Calculated properties

Q: What does r2SCAN+rVV10 give for CaMg3Bi3 (R-3, rhombohedral)?
A: The bare Drude plasma energy is 2.41 eV, the minimum unscreened ħω_p over polarizations is 2.25 eV, the lowest plasmon energy ħω_pl is 12.44 eV, the solar absorptivity of the opaque material is 67 %, the light transmittance τv of a 10 nm layer is 70 % and the hyperbolic bandwidth is 0.00 eV.

Q: What does r2SCAN shifted to the HSE06 gap give for CsRbSbF5 (Cmcm, orthorhombic)?
A: The na(589 nm) is 1.61, the refractive index along the b axis at 589 nm is 1.55 and the n (E ∥ c, λ = 589 nm) is 1.60.

Q: What does DFT-r2SCAN give for ScAgZn14 (Amm2)?
A: The calculated bandgap is 0.00 eV.

Task: estimate the DFT-r2SCAN result for Li2Ag2Al (C2/m, monoclinic).
Answer: E_form -0.20 eV per atom

Q: What does DFT-r2SCAN give for YTaRu2 (P4/mmm, tetragonal)?
A: The mean Bader charge on yttrium atoms is 1.50 e, the mean Bader charge on tantalum atoms is 1.32 e and the mean Bader charge on ruthenium atoms is -1.41 e.

Task: estimate the DFT-r2SCAN result for Hf2IrCu (P4/mmm, tetragonal).
Answer: mean Bader charge on hafnium atoms 1.57 e, mean Bader charge on iridium atoms -2.17 e and mean Bader charge on copper atoms -0.97 e

Task: estimate the r2SCAN+U result for Sr3LaV2O8 (Amm2, orthorhombic).
Answer: mean Bader charge on strontium atoms 1.59 e, mean Bader charge on lanthanum atoms 2.09 e, mean Bader charge on vanadium atoms 2.06 e and mean Bader charge on oxygen atoms -1.37 e

Q: What does DFT-r2SCAN give for Y2FeGe4 (Amm2)?
A: The number of electrons in occupied 4d states per Y atom is 2.1, the band center ε_4d − EF of occupied Y states is -2.70 eV, the number of electrons in occupied 3d states per Fe atom is 6.9, the band center ε_3d − EF of occupied Fe states is -2.50 eV, the number of electrons in occupied 4s states per Ge atom is 1.4 and the band center ε_4s − EF of occupied Ge states is -8.79 eV.

Q: What does DFT-r2SCAN give for ScZr2Sb (Cmcm, orthorhombic)?
A: The K0 is 86 GPa.

Q: What does r2SCAN shifted to the HSE06 gap + spin-orbit coupling give for Zr2Pd2InBi (I-42d, tetragonal)?
A: The long-wavelength limit of the optical refractive index n∞ is 4.55, the high-frequency relative permittivity is 20.7, the real refractive index (589 nm) is 5.12, the optical birefringence (λ → ∞) is 0.019, the optical anisotropy Δn (589 nm) is 0.251 and the direct-transition absorption onset at α = 1 × 10⁴ cm⁻¹ is 0.86 eV.

Q: What does DFT-r2SCAN give for DyNiGe3 (Cmmm, orthorhombic)?
A: The elastic tensor component C44 is 55.6 GPa, the elastic tensor component C55 is 60.9 GPa and the elastic tensor component C66 is 76.4 GPa.

Task: estimate the DFT-r2SCAN result for FeCoPd4 (C2/m, monoclinic).
Answer: d ln M/d ln V 0.08 and bulk modulus 179 GPa

Task: estimate the DFT-r2SCAN result for Cu6AlSn (Pmm2, orthorhombic).
Answer: number of electrons in occupied 3d states per Cu atom 9.8, band center ε_3d − EF of occupied Cu states -3.40 eV, number of electrons in occupied 3p states per Al atom 2.9, band center ε_3p − EF of occupied Al states -3.81 eV, number of electrons in occupied 5s states per Sn atom 1.5 and band center ε_5s − EF of occupied Sn states -8.25 eV

Task: estimate the r2SCAN+rVV10 result for BaZrS3 (Pm-3m).
Answer: K0 80 GPa

Q: What does DFT-r2SCAN give for NbNiGe2 (P4/nmm)?
A: The mean Bader charge on niobium atoms is 1.11 e, the mean Bader charge on nickel atoms is -0.21 e and the mean Bader charge on germanium atoms is -0.45 e.

Q: What does DFT-r2SCAN give for Y4PtTeS2 (P2/m, monoclinic)?
A: The worst-axis ρ0λ is 30.1 ×10⁻¹⁶ Ω m².

Q: What does DFT-r2SCAN give for Mg15Mn (P-6m2, hexagonal)?
A: The site-resolved magnetic moment (Mn) is 4.30 Bohr magnetons.

Task: estimate the DFT-r2SCAN result for Ti5CuGa4 (P4/mmm, tetragonal).
Answer: ⟨V_Bader⟩(Ti) 11.8 Å3, ⟨V_Bader⟩(Cu) 17.3 Å3 and ⟨V_Bader⟩(Ga) 19.0 Å3

Task: estimate the DFT-HSE06 result for ordered Cs0.5Li0.5LaS2 (Cmcm, orthorhombic).
Answer: calculated bandgap 2.84 eV

Task: estimate the DFT-r2SCAN result for L12 MnNi3 (Pm-3m, cubic).
Answer: modulus of rigidity (G) 100 GPa, elastic modulus (E) 256 GPa, Poisson ratio 0.28, mass density 8.59 g/cm3, bulk modulus 190 GPa and elastic anisotropy index Aᵁ 1.2

Task: estimate the r2SCAN+rVV10 result for Sr2AgAuSb2 (P-6m2).
Answer: E_form -0.94 eV per atom

Q: What does r2SCAN+rVV10 give for KRhBr4 (C2/c, monoclinic)?
A: The electron DOS mass mde is 7.3 m₀, the Nc at 300 K is 5e+20 per cm³, the gap to the next-higher conduction band is 0.01 eV, the hole effective mass is 7.0 m₀, the DOS effective mass m*_DOS (holes) is 13 m₀ and the valence-band effective DOS at 300 K is 1.2e+21 per cm³.

Task: estimate the DFT-r2SCAN result for SrY2Ge2 (P4/mbm, tetragonal).
Answer: interstitial electron count per f.u. 0.07

Task: estimate the DFT-r2SCAN result for YNi2RuB (P4/mmm, tetragonal).
Answer: shortest Ni–B bond length 2.00 angstrom, shortest Ru–B bond length 2.07 angstrom and shortest Y–Ru bond length 2.82 angstrom

Q: What does DFT-r2SCAN give for Ag2F5 (C2/m, monoclinic)?
A: The electron DOS mass mde is 3.8 m₀, the Nc at 300 K is 1.9e+20 per cm³, the separation between the lowest conduction band and the next one of the same spin is 0.31 eV, the hole effective mass is 1.3 m₀, the DOS effective mass m*_DOS (holes) is 3.6 m₀ and the valence-band effective DOS at 300 K is 1.7e+20 per cm³.

Task: estimate the DFT-r2SCAN result for La3Ga2Si3 (Cmcm).
Answer: principal component of the electric field gradient at the gallium site -5.01 ×10²¹ V/m², EFG asymmetry parameter η at the Ga site 0.01, size of the Ga NMR quadrupolar coupling CQ 20.7 MHz and highest pure quadrupole resonance frequency of gallium 10.4 MHz

Task: estimate the DFT-r2SCAN result for Y6AgGa5 (Cmmm, orthorhombic).
Answer: L* 81, CIELAB a* 1, CIELAB yellow-blue coordinate b* 1 and chroma C* 1

Q: What does DFT-r2SCAN give for CrPdPt6 (P4/mmm, tetragonal)?
A: The d ln M/d ln V is 0.97 and the bulk modulus is 242 GPa.

Q: What does r2SCAN+rVV10 give for PdAuTe4 (C2/m, monoclinic)?
A: The electronic density of states at the Fermi level N(EF) is 0.42 per eV per atom.

Q: What does DFT-r2SCAN give for Sc4Cu2Ga5 (P2/m, monoclinic)?
A: The number of electrons in occupied 3d states per Sc atom is 1.9, the band center ε_3d − EF of occupied Sc states is -1.94 eV, the number of electrons in occupied 3d states per Cu atom is 9.7, the band center ε_3d − EF of occupied Cu states is -3.61 eV, the number of electrons in occupied 4s states per Ga atom is 1.2 and the band center ε_4s − EF of occupied Ga states is -6.42 eV.

Q: What does DFT-r2SCAN give for Ra2AmSbO6 (R-3m, rhombohedral)?
A: The number of electrons in occupied 5p states per Sb atom is 1.1, the Sb 5p-band center vs. VBM (occupied states) is -6.17 eV, the number of electrons in occupied 2p states per O atom is 5.1 and the O 2p-band center vs. VBM (occupied states) is -3.89 eV.

Q: What does DFT-r2SCAN give for SrEuTl2 (P4/mmm)?
A: The interband ε2 at 3 eV is 5.5 and the interband ε2 at 5 eV is 4.7.